Simulation summary

| Compound | Symmetry | Functional | Result |
|---|---|---|---|
| Ba6 Cu1 Ni1 | P-31c | DFT (r2SCAN) | shortest Ba–Ni distance 3.12 Å; shortest Ba–Cu distance 3.27 Å |
| F19 O5 V6 | P1 | hybrid DFT (HSE06) | computed smallest direct gap 3.50 eV |
| C1 P2 Ru2 Sr2 | C2/m | DFT (r2SCAN) | PDOS(E$_{F}$) of strontium 4d orbitals per eV per atom of Sr 0.47; PDOS(E$_{F}$) of ruthenium 4d orbitals per eV per atom of Ru 0.79; PDOS(E$_{F}$) of carbon 2p orbitals per eV per atom of C 0.28; PDOS(E$_{F}$) of phosphorus 3p orbitals per eV per atom of P 0.31 |
| Ca1 O6 Ti1 W1 | P-31c | DFT (r2SCAN) | ΔE$_{f}$ -2.97 eV per atom |
| Cs1 Li1 O4 Se1 | P31c | DFT (r2SCAN) | electron effective mass in the ab plane 0.67 m_0; c-axis electron effective mass 0.64 m_0 |
| Ta5Nb6Pd | Immm | DFT (r2SCAN) | plasma frequency 5.46 eV; Fermi-surface rms average of v$_{F}$ 4.56 ×10⁵ m/s; interconnect figure of merit ρλ 8.18 ×10⁻¹⁶ Ω m²; lowest Drude plasma frequency 4.91 eV; maximum plasma frequency 6.37 eV; resistivity–mean free path product along the best axis 6.34 ×10⁻¹⁶ Ω m² |
| Cd1 Cl4 In2 | Pbam | r2SCAN with spin–orbit coupling | spin-orbit-induced spin splitting in the valence band 0.00 meV; k-linear spin-splitting coefficient of the valence band 0.00 eV Å; spin-splitting energy ΔE (CB) 0.00 meV; conduction-band spin-splitting constant α 0.00 eV Å |
| Cr1 S4 V1 | P-6m2 | r2SCAN+rVV10 | average volume per atom 17.4 Å³ per atom |
| Br2 Eu1 F2 Sr1 | P4mm | r2SCAN+rVV10 | average volume per atom 21.2 Å³ per atom |
| Fe1 Ge2 Rh1 Sr1 | I-4m2 | DFT (r2SCAN) | Fe 3d electron count per atom (filled states) 6.7; E$_{F}$-referenced center of mass of the occupied Fe 3d partial DOS -2.71 eV; Rh 4d electron count per atom (filled states) 8.5; E$_{F}$-referenced center of mass of the occupied Rh 4d partial DOS -2.82 eV; Ge 4s electron count per atom (filled states) 1.5; E$_{F}$-referenced center of mass of the occupied Ge 4s partial DOS -8.98 eV |
| RbCaIrH6 | F-43m | r2SCAN shifted to the HSE06 gap with spin–orbit coupling | static index of refraction (electronic only) 1.90; high-frequency dielectric constant 3.60; refractive index at a wavelength of 589 nm 1.94; Abbe value 29; threshold energy for direct absorption of 1 per micrometer 4.60 eV; computed optical absorption onset relative to E$_{g}$ 0.49 eV |
| Au2 Li5 Tl1 | I4/mmm | DFT (r2SCAN) | avg. Bader charge (Li) 0.86 e; avg. Bader charge (Au) -1.25 e; avg. Bader charge (Tl) -1.77 e |
| Ga5 La1 Ru1 | P4/mmm | DFT (r2SCAN) | mean atoms-in-molecules (AIM) basin volume for La 20.9 Å³; mean atoms-in-molecules (AIM) basin volume for Ru 20.2 Å³; mean atoms-in-molecules (AIM) basin volume for Ga 19.1 Å³ |
| As2 Ba4 Sb1 | I-42d | r2SCAN+rVV10 | Ba 5p electron count per atom (filled states) 6.0; E$_{F}$-referenced center of mass of the occupied Ba 5p partial DOS -12.98 eV; Sb 5s electron count per atom (filled states) 1.8; E$_{F}$-referenced center of mass of the occupied Sb 5s partial DOS -7.67 eV; Sb 5p electron count per atom (filled states) 4.8; E$_{F}$-referenced center of mass of the occupied Sb 5p partial DOS -0.81 eV |
| Am1 Bi1 Cl2 O2 | P4mm | r2SCAN shifted to the HSE06 gap | computed optical absorption onset relative to E$_{g}$ 0.30 eV; threshold energy for direct absorption of 10 per micrometer 5.86 eV; α at 589 nm (direct transitions only) 0.00 per μm; ideal solar cell efficiency η (thickness L = 0.5 μm, direct absorption) 6.3 % |
| Ge2 Pt7 Sn1 | I4/mmm | DFT (r2SCAN) | worst-axis resistivity scaling figure of merit ρ$_{0}$ × λ 19.2 ×10⁻¹⁶ Ω m² |